Calculated properties

Na₄AgF₄Br (#8)
functional: LDA
remark: doubtful: the cell and its end members may not have kept one structure
E_mix (ref. Ag₅F₄Br and Na₅F₄Br, both I4/m): -4.975 meV atom⁻¹